Computed values

Compound; Symmetry; System; Theory; Remark; Surface energy [J/m2]; measured
Ti3CrCN3; Cm, no. 8; (010)-oriented surface, 7.5 Å slab; PBEsol; -; 2.98; -
Fe2PtNi3; P4/mmm, no. 123; (110)-oriented surface, 3.6 Å slab; WC; doubtful: it includes the strain energy of another functional's geometry; 2.77; -
vacancy-ordered double perovskite Cs2TeI6; -; (111)-oriented surface, 20.1 Å slab; r²SCAN; doubtful: it includes the strain energy of another functional's geometry; 0.06; -
orthorhombic YMnO3; -; (100)-oriented surface, 5.6 Å slab; PBEsol; -; 1.06; -
C14 TaCo2; P63/mmc, no. 194; (10-10)-oriented surface, 12.4 Å slab; r2SCAN+rVV10; doubtful: it includes the strain energy of another functional's geometry; 3.25; -
ordered CeP0.5As0.5; R-3m, no. 166; (11-20)-oriented surface, 4.1 Å slab; PBEsol; -; 1.35; -
hcp Ag; -; (10-10)-oriented surface, 7.5 Å slab; r²SCAN; doubtful: it includes the strain energy of another functional's geometry; 0.93; Ag (phase not stated): mean surface energy 1.12 J/m² (at melting point)
FePd; R-3m, no. 166; (11-20)-oriented surface, 5.3 Å slab; PBEsol; -; 2.01; -
trigonal Te; -; (0001)-oriented surface, 7.9 Å slab; PBEsol; -; 0.74; -
AuInTe2; P3m1; (11-20) surface, 9.1 Å film; PBE+D3(BJ); doubtful: it includes the strain energy of another functional's geometry; 0.27; -
Si2CGe; Pmn21, no. 31; (100)-oriented surface, 6.9 Å slab; PET-OMAD-S (machine-learned potential); -; 1.31; -
GeO2; C2/m, no. 12; (001)-oriented surface, 12.8 Å slab; PET-MAD-S 1.6 (machine-learned potential); -; 0.47; -
Mg2PCl; P3m1, no. 156; (11-20)-oriented surface, 4.0 Å slab; PBE; -; 0.46; -
InTe; Fm-3m, no. 225; (110)-oriented surface, 17.4 Å slab; MACE-MPA-0 (machine-learned potential); -; 0.20; -
AlB2-type YB2; P6/mmm; (11-20) surface, 6.5 Å film; PBEsol; -; 2.34; -
Co2FeAl; P4/mmm, no. 123; (110)-oriented surface, 4.0 Å slab; PBE; -; 2.13; -